DFT results

We ran rev-vdW-DF2 on the Ru(acac)3 adsorbate on the Al/Ru-terminated RuAl(110) slab (acac: acetylacetonate) and found that its longest Ru-O bond length within the adsorbate is 2.10 Å and its longest C-O bond length within the adsorbate is 1.42 Å.